Calculated properties

Task: estimate the PBEsol on r2SCAN+rVV10 geometries result for a (001) superlattice composed of the perovskites SrTiO₃ and BaTiO₃ (1 and 3 cation planes in turn, stress-free, space group Cm, pseudocubic axes a ≤ b) (remark: not checked against measurements).
Answer: mean Ba Born charge Z* parallel to a 2.79 e, mean barium dynamical effective charge along the b axis 2.79 e, mean Born effective charge Z*cc of Ba 2.78 e, mean Sr Born charge Z* parallel to a 2.57 e, mean strontium dynamical effective charge along the b axis 2.57 e and mean Born effective charge Z*cc of Sr 2.61 e

Task: estimate the PBEsol on r2SCAN+rVV10 geometries result for BaSnO₃ (perovskite) ((111) film at 0% biaxial strain, space group Pm-3m, pseudocubic axes a ≤ b ≤ c) (remark: not checked against measurements).
Answer: mean Ba Born charge Z* parallel to a 2.78 e, mean barium dynamical effective charge along the b axis 2.78 e, mean Born effective charge Z*cc of Ba 2.77 e, mean Sn Born charge Z* parallel to a 4.44 e, mean tin dynamical effective charge along the b axis 4.44 e and mean Born effective charge Z*cc of Sn 4.44 e

Task: estimate the PBEsol on r2SCAN+rVV10 geometries result for BaTiO₃ (perovskite) ((111) film at 0% biaxial strain, space group Cm, pseudocubic axes a ≤ b ≤ c) (remark: not checked against measurements; functionals give different space groups).
Answer: mean Ba Born charge Z* parallel to a 2.78 e, mean barium dynamical effective charge along the b axis 2.80 e, mean Born effective charge Z*cc of Ba 2.80 e, mean Ti Born charge Z* parallel to a 6.33 e, mean titanium dynamical effective charge along the b axis 6.14 e and mean Born effective charge Z*cc of Ti 6.15 e

Task: estimate the PBEsol on r2SCAN+rVV10 geometries result for perovskite BaZrO3 ((001) film at +2% biaxial strain, space group Fmmm, pseudocubic axes a ≤ b) (remark: not checked against measurements).
Answer: mean Ba Born charge Z* parallel to a 2.74 e, mean barium dynamical effective charge along the b axis 2.72 e, mean Born effective charge Z*cc of Ba 2.73 e, mean Zr Born charge Z* parallel to a 6.00 e, mean zirconium dynamical effective charge along the b axis 5.99 e and mean Born effective charge Z*cc of Zr 6.33 e

Task: estimate the PBEsol on r2SCAN+rVV10 geometries result for perovskite BaTiO3 with 5 Hf for Ti in 8 formula units (one quasi-random cell, stress-free, space group Amm2, pseudocubic axes a ≤ b ≤ c) (remark: not checked against measurements).
Answer: mean Ba Born charge Z* parallel to a 2.75 e, mean barium dynamical effective charge along the b axis 2.78 e, mean Born effective charge Z*cc of Ba 2.78 e, mean Ti Born charge Z* parallel to a 5.98 e, mean titanium dynamical effective charge along the b axis 5.51 e and mean Born effective charge Z*cc of Ti 5.51 e